When Hf2SnSiO8 (space group I-4m2) (-3% biaxial strain in the (110) plane) is calculated with LAK, the electron effective mass m* is 0.59 m₀.
We ran DFT (PBEsol) on Zr2Si3CGe4 (space group No. 160) and found that its mean atomic volume is 17.5 A^3/atom.
When Ni4SiGe3 (space group No. 6) (+2% uniaxial strain along [001], other dimensions held) is calculated with PET-OMat-S (machine-learned potential), the strain energy E_s is 2.868 meV per atom and the uniaxial stress σ (positive in tension) is 3.341 GPa.
When TiCuAl2 (space group Imm2) (+4.5% uniaxial strain along [010]) is calculated with SevenNet-0 (machine-learned potential), the strain energy E_s is 3.908 meV per atom and the uniaxial stress σ (positive in tension) is 1.939 GPa.
When Sn3S2Se (space group No. 164) (on the lattice of Pb3S2Se) is calculated with DFT (PBEsol), the elastic stiffness c44 is 37.96 GPa, the isotropic Poisson ratio (VRH) is 0.222, the polycrystalline longitudinal elastic wave velocity v_l is 3.917 km s⁻¹, the transverse wave speed c_T in a polycrystalline solid is 2.342 km s⁻¹ and the Debye temperature Θ_D from the average sound velocity is 258.6 K.
When Sr2Pd4As2SbP (space group No. 99) (+1.6% biaxial strain in the (100) plane) is calculated with PET-MAD-S 1.6 (machine-learned potential), the mean atomic volume is 20.7 A^3/atom.
We ran DFT (PBE) on Cd6As3Sb (space group No. 166) (remark: doubtful: it includes the strain energy of another functional's geometry) and found that its formation energy is 0.10 eV/atom.
When SrCaCd4Sb4 (space group P-3m1) (+1% biaxial strain in the (0001) plane) is calculated with DFT (PBEsol), the ε_⊥ (normal to the (0001) plane) is -0.777 %.